First-principles data

| compound | space group | method | C adsorption energy (RPBE) [eV] |
|---|---|---|---|
| O₁₉Sc₂₀ | I4/m | RPBE | -0.58 |